First-principles data

compound  system  theory  result
the reactant complex of the gas-phase abstraction GaF3 + GeH3 → GaF2 + GeH3F  doublet  ωB97X-D3(BJ)  ΔS(298 K, 1 bar) relative to separated reactants -124.8 J/(mol K); additional inter-reactant Ga–Ge bond distance 2.72 Å; Mayer bond order of the additional Ga–Ge bond between the two reactants 0.37; sum of Hirshfeld charges on the atoms of the first reactant -0.28 e; net spin population on the first reactant fragment 0.35
intermediate of the gas-phase silylation Ir(acac)(cod) + SiHCl3 → Ir(SiCl3)(cod) + Hacac  singlet, whose only reacting bonds are the old Ir-O and the new Ir-Si; Hacac: acetylacetone (enol), acac: acetylacetonate, cod: 1,5-cyclooctadiene  ωB97X-D3(BJ)  ΔS(298 K, 1 bar) relative to separated reactants -183.1 J/(mol K); additional inter-reactant Ir–H bond distance 1.57 Å; Mayer bond order of the additional Ir–H bond between the two reactants 0.85; sum of Hirshfeld charges on the atoms of the first reactant 0.23 e